Calculated properties

rhombohedral AlFeBi2O6 (space group R3) by SevenNet-l3i5 (machine-learned potential) -> atomic volume 12 Å³ per atom
tetragonal CdZn4SeTe4 (space group P4mm) by PET-MAD-S 1.6 (machine-learned potential) (remark: without LO-TO splitting) -> highest-frequency Γ mode without LO–TO splitting 147 cm-1
zinc blende aluminum monophosphide, +0.8% biaxial strain in the (111) plane by PBEsol -> calculated direct band gap 2.949 eV; vs experiment: unstrained AlP (F-43m): smallest direct gap = 3.6 eV (298 K, at zone centre)
trigonal GaInCu2O4 (space group P-3m1), -2.4% uniaxial strain along [1-100] by PBEsol -> electron effective mass 0.47 m_0
HfTiO2S2 (space group Cmmm), at 16 GPa by PET-OMat-S (machine-learned potential) -> atomic volume 14 Å³ per atom
tetragonal SnAg3 (space group I4/mmm) by PET-OMat-S (machine-learned potential) -> wavenumber of the lowest-lying optical phonon at the Brillouin zone centre (negative if imaginary) 77.09 cm-1
beta-lithium alanate by PBEsol+D3(BJ) -> wavenumber of the lowest-lying optical phonon at the Brillouin zone centre (negative if imaginary) 115.0 cm-1
hexagonal HfSiC2 (space group P63mc) by r2SCAN -> orientationally averaged effective hole mass (harmonic average) 1.216 m_0
InSe (indium(II) selenide), 2D sheet by PBE+SOC -> ionization energy 6.0 eV
tetragonal Tl2V3Sc3C2 (space group P-4m2), -0.5% biaxial strain in the (110) plane by PBE -> unit-cell edge length a 4.341 Å, length of lattice vector c 8.529 Å, density 7.443 g/cc, mean distance to the closest neighbouring atom 2.301 Å, shortest Sc–neighbor distance in the first coordination shell 2.171 Å, d_max from Sc to its first coordination shell 2.237 Å
hexagonal WTaS4 (space group P-6m2) by r²SCAN+rVV10 -> DOS near E_F (about ±0.2 eV) 0.371 states/eV per atom
GeNiSi (space group F-43m), +1% biaxial strain in the (001) plane by PBEsol -> density 6.186 g/cc, mean distance to the closest neighbouring atom 2.404 Å, shortest Ge–neighbor distance in the first coordination shell 2.404 Å, d_max from Ge to its first coordination shell 2.404 Å, strain perpendicular to the (001) plane -1.248 %
orthorhombic Zn3Mn2VTi2 (space group Amm2), +1% biaxial strain in the (001) plane by MACE-MPA-0 (machine-learned potential) -> energy relative to the unstrained structure 0.664 meV per atom, avg. in-plane stress (+ = tension) 0.752 GPa
rhombohedral CeC3O6H3 (space group R3m), +2% biaxial strain in the (0001) plane by MACE-MPA-0 (machine-learned potential) -> energy relative to the unstrained structure 3.195 meV per atom, avg. in-plane stress (+ = tension) 2.328 GPa
cubic NiTmAs (space group F-43m) by PET-OMat-S (machine-learned potential) (remark: without LO-TO splitting) -> highest-frequency Γ mode without LO–TO splitting 190 cm-1
orthorhombic CoFeF4 (space group Cmmm), -0.8% uniaxial strain along [010] by HSE06 -> largest on-site spin moment 3.731 μB
delafossite silver indium oxide (space group R-3m) by PBE -> C33 277.8 GPa, C44 12.06 GPa
tetragonal MgGeO2 (space group P4mm) by vdW-DF-cx -> E_f -1.8 eV per atom
trigonal tellurium (space group P3221), -1.5% biaxial strain in the (0001) plane by PET-OMat-S+D3(BJ) (machine-learned potential) -> wavenumber of the lowest-lying optical phonon at the Brillouin zone centre (negative if imaginary) 79.73 cm-1
monoclinic NaLiGe2Ta2O10 (space group C2), at 4 GPa by PBEsol -> d_max from Ta to its first coordination shell 2.007 Å, ΔV/V -4.692 %
trigonal ordered Ga0.75Al0.25Sb (space group P3m1) by HSE06@PBE -> calculated energy gap 0.7 eV
trigonal Al2CaSi2 (space group P-3m1), on the lattice of SrAl2Si2 by PBEsol -> DOS near E_F (about ±0.2 eV) 0.126 states/eV per atom, ω_p (basal plane) 1.968 eV, direction-averaged ρλ 83.17 10⁻¹⁶ Ω m², ab-plane ρ × λ 64.47 10⁻¹⁶ Ω m², product of resistivity and electron mean free path along the c direction 198.0 10⁻¹⁶ Ω m²
CuZr (space group Pm-3m) by PBEsol -> atomic volume 17 Å³ per atom
monoclinic ZnCdMg4As4 (space group Pm) by PBEsol -> unit-cell edge length a 6.728 Å, length of lattice vector b 4.196 Å, length of lattice vector c 7.294 Å, density 4.635 g/cc, mean distance to the closest neighbouring atom 2.631 Å, interaxial angle β in the conventional cell 90.45 deg